Simulation summary

FeTa3B7 (Cmcm); r²SCAN; ρλ along the worst axis: 22.3 ×10⁻¹⁶ Ω m²
molybdenum monophosphide (Pnma); r²SCAN; ρλ along the worst axis: 25.2 ×10⁻¹⁶ Ω m²
Ba2Ga2Ge2As (C2/m); r²SCAN; ρλ along the worst axis: 41.5 ×10⁻¹⁶ Ω m²
Ga4Ni6Y (P-6m2); r²SCAN; ρλ along the worst axis: 14.9 ×10⁻¹⁶ Ω m²